Computed values

formula, space group, system, functional, remark, formation energy [eV]
Ba3CaIr2O9, P-3m1, "neutral Ba vacancy (site 2 of 2), 30-atom cell, from the pure elements", r²SCAN+rVV10, doubtful: it includes the strain energy of another functional's geometry, 7.7
gersdorffite-P213 (nickel arsenic sulfide), -, "neutral S vacancy defect, supercell size: 24 atoms, reference: pure elements", PBEsol, -, 2.1
Nb2Ti3C5, C2/m, "neutral H interstitial, 30-atom cell, from the pure elements", SCAN+rVV10, doubtful: it includes the strain energy of another functional's geometry, 1.3
Nb4AsP3, Pc, "neutral P vacancy (site 2 of 3), 32-atom cell, from the pure elements", HSE06, doubtful: it includes the strain energy of another functional's geometry, 4.9
Ga2In3Te5, "C2/m, no. 12", "neutral Te-on-In antisite defect (site 2 of 2), supercell size: 30 atoms, reference: pure elements", r2SCAN, -, 1.2
SnGe, "R3m, no. 160", "neutral Sn vacancy defect (site 4 of 7), 42-atom host supercell, Sn-rich regime", PBEsol, -, 0.8
IrSrSi, "P4/nmm, no. 129", "neutral Sr vacancy defect, supercell size: 24 atoms, reference: pure elements", PBEsol, -, 2.5
ZnCdSiO4, "Cm, no. 8", "neutral Zn vacancy defect (6-fold site), supercell size: 28 atoms, reference: pure elements", PBEsol, -, 4.8
Zr2Hf2C3O, "R-3m, no. 166", "neutral Hf vacancy defect, supercell size: 32 atoms, reference: pure elements", HSE06, doubtful: it includes the strain energy of another functional's geometry, 7.3
MoTa6C7, "C2/m, no. 12", "neutral C vacancy defect (site 3 of 4), supercell size: 42 atoms, reference: pure elements", SG4, doubtful: it includes the strain energy of another functional's geometry, 0.3
Cu4RhSc, "F-43m, no. 216", "neutral Sc-on-Rh antisite defect, supercell size: 24 atoms, reference: pure elements", MS-B86bl, doubtful: it includes the strain energy of another functional's geometry, 0.2
Al3In3P4Sb2, "P1, no. 1", "neutral Sb interstitial, supercell size: 48 atoms, reference: pure elements", r2SCAN, -, 2.9
Ir2CaSrSi2, "P4mm, no. 99", "neutral Si vacancy defect (site 1 of 2), supercell size: 24 atoms, reference: pure elements", r2SCAN, -, 3.2
RuFeTe4, P2/m, "neutral Ru vacancy, 24-atom cell, from the pure elements", r2SCAN, doubtful, 1.9
Zr5TaC2N4, P-6m2, "neutral C vacancy, 48-atom cell, from the pure elements", HSE06, doubtful: it includes the strain energy of another functional's geometry, 1.5
InTaOBr4, P1, "neutral H interstitial, 28-atom cell, from the pure elements", rVV10, doubtful: it relaxed to a cell whose proportions differ from the given one's by over 8%, 0.9